Task: estimate the r2SCAN+rVV10 result for the reaction N-SiCl3* + NH3 → N-SiCl2(NH2)* + HCl (co-reactant's ligand exchange; following N-H* + SiCl4 → N-SiCl3* + HCl; the grafted Si is bonded to one NH of the surface) on β-Si<sub>3</sub>N<sub>4</sub>(0001) substrate with reactive-site densities of 6.0 NH<sub>2</sub>/nm² and 6.0 NH/nm² (surface cell area 1.50 nm²).
Answer: length of the new Si-N bond in the product 1.69 Å